clean Ru(0001) surface, reaction Ru(acac)2(CO)2 → Ru(acac)2(CO)* + CO* (Ru(acac)2(CO)2 = bis(acetylacetonato)dicarbonylruthenium) at a full inhibitor layer of (dimethylamino)trimethylsilane (bound by SiMe3(NMe2) → SiC5H14N* + ½ H2; 1.9 per nm²), 1.57 nm² periodic slab model; r2SCAN+rVV10 (remark: not checked against measurements; the inhibitors move aside, over an unknown barrier); ΔE$_{rxn}$ (separated reactants → adsorbed products) -1.30 eV
MoO(C$_{2}$H$_{4}$)Cl$_{2}$* fragmentation step giving MoOCl$_{2}$* + C$_{2}$H$_{4}$* on an Mo(110) slab; r2SCAN+rVV10//rev-vdW-DF2 (remark: this method puts whole depositions too far uphill); energy of reaction with all species adsorbed separately -0.07 eV